Calculations on the (331) surface plane of tantalum molybdenum gallium germanide Ta₈MoGa₂Ge (Cccm) with r2SCAN meta-GGA yield a work function of 4.00 eV.

Calculations on the (101̄1) surface plane of holmium digallide (HoGa₂) (P6/mmm) with r2SCAN meta-GGA yield a work function of 4.16 eV.

With DFT (PBEsol), we obtain for the (101̄1) surface plane of MgAl₃ intermetallic (R3̄m) a work function of 3.97 eV.

With r2SCAN+rVV10, we obtain for the Cu₄SSe₃ (101̄1) surface (P6₃/mmc) a work function of 5.67 eV.

Calculations on the (001) surface of Hf2O3 (P-4m2) with r2SCAN meta-GGA yield a work function of 3.14 eV.

Calculations on the (213̄0) surface plane of kotulskite (palladium monotelluride) (P6₃/mmc) with r2SCAN meta-GGA yield a work function of 4.88 eV.

Calculations on the CrB-type scandium monosilicide (101) surface with r2SCAN meta-GGA yield a work function of 4.06 eV.

Calculations on the (010) surface plane of samarium nickel hydride SmNiH₄ (Cmcm) (non-spin-polarized) with r2SCAN meta-GGA yield a work function of 3.28 eV.

With r2SCAN meta-GGA, we obtain for the (110) surface plane of niobium boride NbB₁₂ (Fm3̄m) a work function of 4.37 eV.

With r2SCAN meta-GGA, we obtain for the (110) surface plane of Zr₂NbAl intermetallic (Cmcm) a work function of 3.79 eV.

Calculations on the (101̄0) surface plane of titanium oxide Ti₃O (R3̄c) with r2SCAN meta-GGA yield a work function of 3.24 eV.

With r2SCAN meta-GGA, we obtain for the KO₁₂Sr₃Ta₂Ti₂ (001) surface (P4/mmm) (alternative termination) a work function of 1.21 eV.